Calculated properties

With r2SCAN+D3(BJ), we obtain for VTaCSe2 in #156 (ε_biax = +0.75% in the (11-20) plane) an a-axis lattice constant of 3.241 Å, a lattice parameter c of 8.937 Å, a density of 8.246 g cm⁻³, a mean nearest-neighbour (NN) spacing of 2.311 Å, a shortest bond length from Se to its first coordination sphere of 2.502 Å and a maximum distance from Se to its first-shell neighbors of 2.600 Å. With HSE06, we obtain for Ba6Sr2MgCa3 in #44 a calculated electronic band gap of 0.00 eV.